DFT results

crystal	case	theory	remark	C_Q (e²qQ/h) of ¹⁷O [MHz]	quadrupolar asymmetry
InGaZnO$_4$ with an amorphous structure	O atom (neighbours Zn at 1.86 Å (which has 3 O), Ga at 1.87 Å (4 O), Ga at 1.91 Å (4 O); 2.46 Å from the defect) at an O vacancy (charge 0; the missing O was bonded to 2 Ga and 2 Zn; nearest metals Ga at 1.4 Å, Zn at 1.6 Å, Zn at 2.3 Å, Ga at 2.4 Å and Zn at 3.5 Å)	LAK on r²SCAN geometries	such values missed their lab check; a learned potential made the glass	4.71	0.11